Calculated properties

formula; system; theory; remark; transition-state energy referenced to the vapor-phase reactant [eV]
the reaction Mo(CH2CHCH2)Cp(CO)2* → Mo(cyclo[CCHCHCHCH])(CH2CHCH2)(CO)2* + H* on Mo(321) precovered with 10.8 H per nm²; 1.67 nm² cell; optB88-vdW//rev-vdW-DF2; "the same calculation in rev-vdW-DF2 missed its lab check on clean surfaces' barriers; the barrier may be too high, as the path starts above the reactants' lowest state; the barrier may be too low, as DFT didn't follow the whole path"; -1.61